With r2SCAN+rVV10, we obtain for a C atom (bonded to 3 H and N; one of 6 alike) of intact adsorbed ZrCp(NMe2)3 on pristine NiSi(010) in the Pnma setting with b as the smallest lattice parameter (coverage 0.44 per nm²) (remark: the thin slab distorts; the surface is metastable, as it has a lower form; partly dissociated, with a bond stretched by over 18%) a shortest C–H bond of 1.09 Å, a maximum C–H bond length of 1.10 Å, a C-N bond distance of 1.46 Å and a z coordinate relative to the highest non-hydrogen atom of the slab without adsorbate of 5.1 Å. With harmonic transition-state theory on optB88-vdW//rev-vdW-DF2, we obtain for SiH3Cl* → SiH2Cl* + H* on Mo-precovered, Si-terminated tetragonal MoSi2(112) (19.4 Mo/nm²) (1.24 nm² cell) (remark: the same calculation in rev-vdW-DF2 missed its lab check on clean surfaces' barriers; an adsorbed state may be short-lived; the path may rise further; only an estimate, as no saddle converged) a log10 of the site-normalized backward rate constant in s⁻¹ at unit coverages, 300 °C of -6.9. Calculations on a H interstitial defect paired with a Si monovacancy in alpha-quartz SiO2 (net spin 1 μB at charge -2 and 0 μB at charge -3, in a metastable form at charge -2) with r2SCAN (remark: one charge is never the lowest (negative U); an unsure charge correction; other motions may carry the capture; such barriers missed their lab check, and real ones can be far lower) yield a Marcus hole-capture barrier, q = -3 of 1.59 eV. Calculations on H stripping from AlH(N(CH3)2)* to Al(N(CH3)2)* + H* on Ni2Al3(10-11) terminated by Al with rev-vdW-DF2 (remark: an earlier saddle may be higher) yield an aluminum-hydrogen distance in the activated complex (bond being broken) of 2.88 Å, an imaginary frequency of the transition state (magnitude, rigid slab) of 269 cm^-1, a net charge on the adsorbate at the saddle point (Bader partitioning) of -1.17 e and a zero-point energy correction to the forward activation energy of -0.05 eV. With rev-vdW-DF2//r2SCAN+rVV10, we obtain for the etch step (*Ge)2(*GeH)Ge• + C2F6(g) → (*Ge)2(*GeH)GeF + CF3(CF2)(g) (the dangling bond taking F from C2F6) on H-terminated Ge(100)-(2×1) (one H per dimer atom) (1.28 nm² cell) (remark: not checked against measurements) a pre-reaction adsorption energy (negative = favorable) of -0.22 eV, an E(separated products) − E(separated reactants) of 0.55 eV, a ΔE (separated reactants → adsorbed products) of 0.33 eV and an energy required to desorb the volatile reaction product of 0.23 eV. With HSE06, we obtain for V_O with added S near the a-HfO2/a-In3GaZn2O8 interface (0.5 Å into the amorphous In3GaZn2O8 from interface 1) (remark: one site in one model) a net spin magnetic moment in charge state +6 of 0.00 μB, a shortest bond distance from the S atom, to a neighbouring O, charge state +6 of 1.479 Å and an IAO atomic charge of S for the defect in charge state +6 of 1.80 e. With B3LYP-D4/C-PCM, we obtain for the first transition state in the aqueous cleavage of the In-O bond of In(OH)2(H2O)-OSn(OH)3 (a cluster model of an oxide of In, Ga, Zn or Sn, such as IGZO or ITO) by HF (3 further explicit waters, etchant at 1 mol/L, a path on which the metal first binds the new group; at this point: In-F forms and 2 H transfers) a r(In–O_leaving) of 2.174 Å, a magnitude of the imaginary frequency ν‡ of 109 cm^-1, an In···F distance for the bond being formed of 2.755 Å and an angle between the incoming and leaving groups at the reaction center of 70 deg. Calculations on vanadium (V, which isn't a vacancy) on Mg's site in MgZnSe2 (P-4m2) (an ordered alloy, with the pure elements as reservoirs) with rev-vdW-DF2 with HSE06 band edges (remark: not checked against measurements) yield a ΔHf (EF = E_VBM + Eg/2) of 2.07 eV and a most stable charge state with the Fermi level at midgap of 1 e. With LAK on r2SCAN geometries, we obtain for an In atom (bonded to 5 O; to 6 O without the defect; 3.81 Å from the defect) at interstitial H (charge -1; as a hydroxyl; nearest metals Ga at 2.3 Å, Zn at 2.6 Å, In at 2.7 Å, Ga at 2.7 Å and Ga at 3.0 Å) in a-In–Ga–Zn–O with cation ratio In:Ga:Zn = 3:2:1 (remark: such values missed their lab check, which had only other elements; a learned potential made the glass; it may ionize in a larger cell; metals trap two of the electrons, and in HSE06 such forms are almost never as stable as charge +1) a ¹¹⁵In NMR quadrupolar coupling parameter C_Q of 130 MHz. With RPBE//rev-vdW-DF2, we obtain for breakdown of CCH2CHCCCHCHC already adsorbed on iridium (100) into CCH2CHCC* and CHCHC* an Ea from the adsorbed reactant of 1.68 eV. Calculations on Rh(100): cyclo[C(CH2CH3)CH2CH2CH2CH2]* → cyclo[C(CH2CH3)CH2CH2CH2CH]* + H* with rev-vdW-DF2 yield a carbon-hydrogen distance in the activated complex (bond being broken) of 1.45 Å, an imaginary frequency of the transition state (magnitude, rigid slab) of 403 cm^-1, a net charge on the adsorbate at the saddle point (Bader partitioning) of 0.03 e and a zero-point energy correction to the forward activation energy of -0.10 eV. With LAK on r2SCAN geometries, we obtain for an In atom (bonded to 5 O; 3.51 Å from the defect) at an O vacancy holding one H (charge -1; as H on metal; the missing O was bonded to 2 In and 2 Zn; nearest metals Zn at 1.7 Å, In at 2.2 Å, Zn at 2.3 Å, In at 2.6 Å and Zn at 3.7 Å) in a-In–Ga–Zn–O with cation ratio In:Ga:Zn = 3:1:1 (remark: such values missed their lab check, which had only other elements; a learned potential made the glass; it may ionize in a larger cell; metals trap two of the electrons, and in HSE06 such forms are almost never as stable as charge +1) a ¹¹⁵In NMR quadrupolar coupling parameter C_Q of 213 MHz. With r2SCAN+rVV10, we obtain for the reaction HF(g) → F(surface) + 1/2 H2(g) on ZrN(100) surface carrying 14.3 adsorbed fluorine atoms per nm², with no adsorbates beforehand (0.84 nm² cell) (remark: not checked against measurements; a rebuilt layer, which a real surface needn't reach; the slab may be too thin) a mean energy change of the reaction on going from zero to this coverage of -1.95 eV. With HSE06, we obtain for substitutional Mg on the Zn site paired with substitutional Ag on the Zn site in ZnO (charge 0, spin 1/2, about C1 symmetry, nucleus: O with 1 Mg at 1.92 Å, 2 Zn at 1.97 to 1.99 Å and 1 Ag at 2.09 Å, 2.09 Å from the atom with the most spin) a p-orbital spin population in the atom's PAW sphere of 0.122 electrons. Calculations on one Se atom on free-standing monolayer h-BN with a four-atom hole (one N and its three neighbours) whose 6 rim atoms are replaced by O (at the transition state for passing through) with RPBE-D3(0) on r2SCAN+rVV10 geometries yield a total spin magnetic moment of 2 μB. With r2SCAN, we obtain for a Zn atom (bonded to 4 O at 1.92 to 2.02 Å) (the lower in coupling of 2 such) in a-GaZnO (Ga:Zn = 1:5) (defect-free, quenched sample 5) (remark: such values missed their lab check; a learned potential made the glass) a C_Q (e²qQ/h) of ⁶⁷Zn of -20.2 MHz and an asymmetry parameter of the nuclear quadrupole interaction of 0.56.